According to r2SCAN0, CaTiF6 (Fm-3m) has a computed electronic band gap of 8.42 eV.